At the PBEsol ΔSCF on r²SCAN+rVV10 geometries level, a surface Si atom (bonded to 3 Si, and to O of the adsorbate; 0.4 Å below the adsorbate-free surface's top heavy atom; one of 2 alike) beside intact adsorbed SO2 on Si(100)-p(2×2) (clean, buckled dimers) (coverage 0.85 × 10¹⁴ cm⁻²) (remark: its lab check passed, but had no case like this) shows a binding energy E_b of the silicon 2p3/2 level with respect to the vacuum level of the surface without adsorbates (calibrated to one measured line) of 104.90 eV and an E_B(Si 2p3/2) − E_B(substrate Si 2p3/2) of 0.56 eV.

According to PBEsol ΔSCF on r²SCAN+rVV10 geometries, a Si atom (in SiH2; bonded to 2 H, and to O of the surface) of the adsorbed product of the step O-SiH2(NEt2)* + H → O-SiH2* + HNEt2 (earlier: SiH2(NEt2)2 binds at O-H and loses NEt2 as HNEt2) on α-cristobalite SiO2(101) with 4.9 single silanols per nm² (coverage 0.61 per nm²) (remark: its lab check passed, but had no case like this; the product may have lower forms) has a binding energy E_b of the silicon 2p3/2 level with respect to the vacuum level of the surface without adsorbates (calibrated to one measured line) of 107.52 eV and an E_B(Si 2p3/2) − E_B(substrate Si 2p3/2) of -0.89 eV.